DFT results

compound, symmetry, case, functional, remark, surface energy [J/m²]
(010)-oriented ordered Zr0.5Ti0.5O2 surface, P21212, film 10.3 angstroms in thickness, revPBE, doubtful: it includes the strain energy of another functional's geometry, 0.9
LiCl, P63mc, "(10-10) surface, 3.4 Å film", r2SCAN, doubtful: it includes the strain energy of another functional's geometry, 0.2